Calculated properties

We ran PBEsol on HfGeSn₄N₈ (Pm) and found that its mixing energy relative to GeSn₂N₄ and HfSn₂N₄ in the P21/m structure is 27.30 meV atom⁻¹.